First-principles data

single GeS sheet adopting the SnS crystal structure, at -1% biaxial strain, uniform polarization reversal at fixed lattice, s is the path length over all atoms by r²SCAN+rVV10 (remark: not checked against measurements; the gap closes away from the polar form, so it's sensitive to the k-mesh) → relative energy at path length s = 0.17 Å (initial state taken as zero) 50.3 meV per 4-atom cell, relative energy at path length s = 0.4 Å (initial state taken as zero) 326.8 meV per 4-atom cell, relative energy at path length s = 0.68 Å (initial state taken as zero) 573.6 meV per 4-atom cell, relative energy at path length s = 1.08 Å (initial state taken as zero) 297.0 meV per 4-atom cell, relative energy at path length s = 1.43 Å (initial state taken as zero) 253.2 meV per 4-atom cell